RuTiSrBaO6 (space group F-43m); HSE03; density of states within about 0.4 eV of the Fermi level: 0.187 states/eV per atom; spin polarisation near the Fermi level: -100 %; largest spin moment on one atom: 1.295 μB